First-principles data

- Ba2VO(PO4)2 (C2/c), neutral V vacancy: r2SCAN+U M_tot(with vacancy) − M_tot(pristine) -5 Bohr magnetons